When a-Si-P-O (cation ratio Si:P = 95:5) is calculated with r²SCAN+rVV10 (remark: a learned potential made the glass; this method failed its lab check; its conductivities tend to be low), the k_AF (T = 600 K) is 1.09 W/(m·K).
When amorphous Al55Si45 oxynitride with 29% N is calculated with r²SCAN+rVV10 (remark: a learned potential made the glass; this method failed its lab check; its conductivities tend to be low), the k_AF (T = 100 K) is 0.507 W/(m·K), the k_AF (T = 150 K) is 0.787 W/(m·K), the k_AF (T = 200 K) is 0.997 W/(m·K), the k_AF (T = 250 K) is 1.15 W/(m·K), the k_AF (T = 400 K) is 1.42 W/(m·K) and the k_AF (T = 500 K) is 1.51 W/(m·K).
When a-B-Al-O (cation ratio B:Al = 65:35) is calculated with r²SCAN+rVV10 (remark: a learned potential made the glass; this method failed its lab check; its conductivities tend to be low), the k_AF (T = 600 K) is 0.938 W/(m·K).
We ran r²SCAN+rVV10 on a-Si0.722N0.278:H (10 at.% H, ρ = 2.596 g/cm³) (remark: a learned potential made the glass; this method failed its lab check; its conductivities tend to be low) and found that its k_AF (T = 600 K) is 0.911 W/(m·K).
When amorphous Si62N38 at 2.821 g/cm³ is calculated with r²SCAN+rVV10 (remark: a learned potential made the glass; this method failed its lab check; its conductivities tend to be low), the k_AF (T = 100 K) is 0.453 W/(m·K), the k_AF (T = 150 K) is 0.678 W/(m·K), the k_AF (T = 200 K) is 0.830 W/(m·K), the k_AF (T = 250 K) is 0.933 W/(m·K), the k_AF (T = 400 K) is 1.09 W/(m·K) and the k_AF (T = 500 K) is 1.14 W/(m·K).
We ran r²SCAN+rVV10 on a-SiB2.722C0.333N1.5 (ρ = 2.467 g/cm³) (remark: a learned potential made the glass; this method failed its lab check; its conductivities tend to be low) and found that its k_AF (T = 100 K) is 0.432 W/(m·K), its k_AF (T = 150 K) is 0.704 W/(m·K), its k_AF (T = 200 K) is 0.919 W/(m·K), its k_AF (T = 250 K) is 1.08 W/(m·K), its k_AF (T = 400 K) is 1.36 W/(m·K) and its k_AF (T = 500 K) is 1.45 W/(m·K).
We ran r²SCAN+rVV10 on amorphous aluminum calcium oxide (Al0.51Ca0.49O1.255) (remark: a learned potential made the glass; this method failed its lab check; its conductivities tend to be low) and found that its k_AF (T = 600 K) is 1.20 W/(m·K).
We ran r²SCAN+rVV10 on a-AsTe4 (remark: a learned potential made the glass; this method failed its lab check; its conductivities tend to be low) and found that its k_AF (T = 100 K) is 0.132 W/(m·K), its k_AF (T = 150 K) is 0.136 W/(m·K), its k_AF (T = 200 K) is 0.138 W/(m·K), its k_AF (T = 250 K) is 0.138 W/(m·K), its k_AF (T = 400 K) is 0.139 W/(m·K) and its k_AF (T = 500 K) is 0.139 W/(m·K).
When amorphous zirconium scandium tantalum magnesium oxide (Zr0.45Sc0.29Ta0.19Mg0.07O1.88) is calculated with r²SCAN+rVV10 (remark: a learned potential made the glass; this method failed its lab check; its conductivities tend to be low), the k_AF (T = 600 K) is 1.17 W/(m·K).
We ran r²SCAN+rVV10 on amorphous As50Sn15Sb5Se30 (remark: a learned potential made the glass; this method failed its lab check; its conductivities tend to be low) and found that its k_AF (T = 100 K) is 0.159 W/(m·K), its k_AF (T = 150 K) is 0.168 W/(m·K), its k_AF (T = 200 K) is 0.172 W/(m·K), its k_AF (T = 250 K) is 0.174 W/(m·K), its k_AF (T = 400 K) is 0.176 W/(m·K) and its k_AF (T = 500 K) is 0.177 W/(m·K).
When amorphous Ge44Se35Te21 is calculated with r²SCAN+rVV10 (remark: a learned potential made the glass; this method failed its lab check; its conductivities tend to be low), the k_AF (T = 600 K) is 0.171 W/(m·K).
We ran r²SCAN+rVV10 on a-SiLaON (22.9 at.% Si, 14.6 at.% La, 51.8 at.% O and 10.6 at.% N) (remark: a learned potential made the glass; this method failed its lab check; its conductivities tend to be low) and found that its k_AF (T = 100 K) is 0.353 W/(m·K), its k_AF (T = 150 K) is 0.475 W/(m·K), its k_AF (T = 200 K) is 0.560 W/(m·K), its k_AF (T = 250 K) is 0.622 W/(m·K), its k_AF (T = 400 K) is 0.730 W/(m·K) and its k_AF (T = 500 K) is 0.768 W/(m·K).
We ran r²SCAN+rVV10 on amorphous Ti88Mg12 oxide (remark: a learned potential made the glass; this method failed its lab check; its conductivities tend to be low) and found that its k_AF (T = 600 K) is 1.51 W/(m·K).
When amorphous Si77H23 at 2.113 g/cm³ is calculated with r²SCAN+rVV10 (remark: a learned potential made the glass; this method failed its lab check; its conductivities tend to be low), the k_AF (T = 100 K) is 0.358 W/(m·K), the k_AF (T = 150 K) is 0.460 W/(m·K), the k_AF (T = 200 K) is 0.520 W/(m·K), the k_AF (T = 250 K) is 0.557 W/(m·K), the k_AF (T = 400 K) is 0.606 W/(m·K) and the k_AF (T = 500 K) is 0.620 W/(m·K).
We ran r²SCAN+rVV10 on amorphous C78Si22 at 2.014 g/cm³ (remark: a learned potential made the glass; this method failed its lab check; its conductivities tend to be low) and found that its k_AF (T = 100 K) is 0.389 W/(m·K), its k_AF (T = 150 K) is 0.615 W/(m·K), its k_AF (T = 200 K) is 0.791 W/(m·K), its k_AF (T = 250 K) is 0.925 W/(m·K), its k_AF (T = 400 K) is 1.16 W/(m·K) and its k_AF (T = 500 K) is 1.25 W/(m·K).
When amorphous As32Ge32Se36 is calculated with r²SCAN+rVV10 (remark: a learned potential made the glass; this method failed its lab check; its conductivities tend to be low), the k_AF (T = 100 K) is 0.163 W/(m·K), the k_AF (T = 150 K) is 0.175 W/(m·K), the k_AF (T = 200 K) is 0.180 W/(m·K), the k_AF (T = 250 K) is 0.182 W/(m·K), the k_AF (T = 400 K) is 0.185 W/(m·K) and the k_AF (T = 500 K) is 0.186 W/(m·K).